DFT results

| formula | symmetry | functional | remark | E_f [eV/atom] |
|---|---|---|---|---|
| rhombohedral Na4CuCl5 (sodium copper chloride) | R3m, no. 160 | vdW-DF-C09 | doubtful: it includes the strain energy of another functional's geometry | -1.61 |
| tetragonal YSc2InN (yttrium scandium indium nitride) | P4/mmm, no. 123 | BLYP | - | -1.15 |
| tetragonal Ti-Pt-Al compound TiPt2Al | P4/mmm, no. 123 | PBEsol | - | -0.98 |
| tetragonal Fe-Pt-Ag-Ni compound Fe2PtAgNi4 | P4/mmm, no. 123 | mBEEF | doubtful: it includes the strain energy of another functional's geometry | -0.06 |